## Ca3Pd2 (R-3), (0001) surface
DFT-PBEsol results
work function Φ: 2.79 eV

## Ti$_{3}$Ni$_{4}$Ga$_{2}$ intermetallic (P$\bar{3}$m1), (01$\bar{1}$3) face, no spin
DFT-r2SCAN results
work function Φ: 4.49 eV

## Hf$_{2}$Ga intermetallic (I4/mcm), (101) face
DFT-r2SCAN results
work function Φ: 3.72 eV

## Gd4SiS3 (I4/mmm), (100) surface
DFT-r2SCAN results
work function Φ: 2.78 eV

## Ag$_{3}$HfTe$_{4}$ (silver hafnium telluride) (P$\bar{4}$3m), (110) face
DFT-r2SCAN results
work function Φ: 5.19 eV

## Sc6As2S (C2/m), (310) surface
DFT-r2SCAN results
work function Φ: 3.39 eV

## HfTiRe intermetallic (Imma), (103) face
DFT-r2SCAN results
work function Φ: 3.83 eV

## Ta5Nb2W5 (C2/m), (31-3) surface
DFT-r2SCAN results
work function Φ: 4.75 eV

## ScPd$_{5}$Te (scandium palladium telluride) (P4/mmm), (001) face
DFT-r2SCAN results
work function Φ: 5.05 eV

## Zr$_{2}$TiC$_{2}$ (zirconium titanium carbide) (C2/m), (010) face
DFT-r2SCAN results
work function Φ: 3.58 eV

## Mg$_{2}$RhGe$_{2}$ (magnesium rhodium germanide) (C2/m), (010) face
DFT-r2SCAN results
work function Φ: 4.20 eV

## Ru$_{2}$Be$_{2}$Ga intermetallic (P4/mbm), (100) face
DFT-r2SCAN results
work function Φ: 4.55 eV

## La$_{5}$InSe$_{4}$ (lanthanum indium selenide) (I4/m), (001) face
DFT-PBEsol results
work function Φ: 2.90 eV

## LaIn$_{5}$ intermetallic (Immm), (001) face
DFT-r2SCAN results
work function Φ: 3.96 eV

## HfTaAl$_{6}$ intermetallic (P4/mmm), (101) face
DFT-PBEsol results
work function Φ: 4.31 eV

## Cr3Si-type Nb$_{3}$Pt, (321) face
DFT-PBEsol results
work function Φ: 4.04 eV